* Sr3PtGa3Ge2 [P-62m], (10-10) surface, 6.2 Å film: HSE06 electronic DOS in a window of about ±0.2 eV centered on the Fermi energy 0.789 states/eV per atom
* Ni₂TbP₂ [I4/mmm]: mBEEF electronic DOS in a window of about ±0.2 eV centered on the Fermi energy 1.104 states/eV per atom, DOS spin polarization near EF -71.64 %, max. atomic spin moment ms 5.711 Bohr magnetons
* Hf2TiSi2 [P4/mbm], (101) surface, 11.3 Å film: PBEsol electronic DOS in a window of about ±0.2 eV centered on the Fermi energy 0.907 states/eV per atom
* RuFeIr4 [Pmmm]: HSE03 electronic DOS in a window of about ±0.2 eV centered on the Fermi energy 0.738 states/eV per atom, DOS spin polarization near EF -9.39 %, max. atomic spin moment ms 3.399 Bohr magnetons
* ZnTaTiC, film, in (11-20) orientation,, ca. 9 Å thick, in the ordered crystal's own setting, outermost Ti sites occupied by Al: HSE06 electronic DOS in a window of about ±0.2 eV centered on the Fermi energy 0.338 states/eV per atom
* ordered Ba₀.₅Sr₀.₅ZnSn [P-3m1]: HSE06 electronic DOS in a window of about ±0.2 eV centered on the Fermi energy 0.141 states/eV per atom
* Mo₂Ge₃ [C2/m], (001) facet, 8.0 Å thin film: PBEsol electronic DOS in a window of about ±0.2 eV centered on the Fermi energy 0.808 states/eV per atom
* ordered Zr₀.₅Ti₀.₅As [R3m], (11-20) facet, 5.5 Å thin film: PBEsol electronic DOS in a window of about ±0.2 eV centered on the Fermi energy 0.673 states/eV per atom
* SrCa3Rh [P-1], (001) surface, 7.0 Å film: PBEsol electronic DOS in a window of about ±0.2 eV centered on the Fermi energy 0.774 states/eV per atom
* AlCuRhSc [F-43m], (110) facet, 13.1 Å thin film: PBEsol electronic DOS in a window of about ±0.2 eV centered on the Fermi energy 0.592 states/eV per atom
* SnAg₃Mg₄ [R-3m], (11-20) facet, 4.7 Å thin film: PBEsol electronic DOS in a window of about ±0.2 eV centered on the Fermi energy 0.326 states/eV per atom
* Au₃Ge₂ [P-1], (010) facet, 10.5 Å thin film: HSE06 electronic DOS in a window of about ±0.2 eV centered on the Fermi energy 0.344 states/eV per atom